DFT results

crystal & symmetry & functional & remark & result & experiment \\
\hline
orthorhombic neodymium palladium telluride Nd$_2$PdTe$_3$ & Pnma, no. 62 & HSE06 & 4f levels left out & calculated minimum direct band gap 0.58 eV; calculated band gap in the presence of spin-orbit coupling 0.53 eV & - \\
chalcopyrite CuAlS2 & I-42d & DD-r²SCANH with spin-orbit coupling & - & calculated VBM–CBM gap 3.53 eV & band gap 3.5 eV (chalcopyrite) \\
tetragonal radium strontium gold oxide Ra$_4$SrAu$_2$O$_8$ & I4/mmm, no. 139 & r2SCAN & - & calculated density 9.19 g/cm³; formation energy with respect to competing phases 51 meV atom⁻¹; energy of cohesion 4.41 eV atom⁻¹ & - \\
cubic Laves phase HfNi$_2$ & - & r2SCAN & - & calculated VBM–CBM gap 0.00 eV & - \\